DFT results

Task: estimate the LAK on r2SCAN geometries result for an H atom (neighbours Zn at 1.64 Å (which has 3 O), Zn at 1.78 Å (4 O); nearest O at 2.50 and 2.72 Å) at an O vacancy holding one H (charge 0; as H on metal; the missing O was bonded to 1 Ga and 2 Zn; nearest metals Ga at 1.8 Å, Zn at 1.9 Å, Zn at 2.1 Å, Zn at 2.8 Å and Zn at 3.8 Å) in low-density amorphous structure of InGaZnO4 at 5.24 grams per cubic centimetre (remark: not checked against measurements; a learned potential made the glass; it may ionize in a larger cell; this form is never the stable one in HSE06).
Answer: ¹H isotropic hyperfine parameter a 102 MHz, ¹H HFCC (smallest-magnitude principal component) 96.0 MHz, principal ¹H hyperfine coupling constant of intermediate magnitude 98.0 MHz and principal ¹H hyperfine coupling constant of greatest magnitude 113 MHz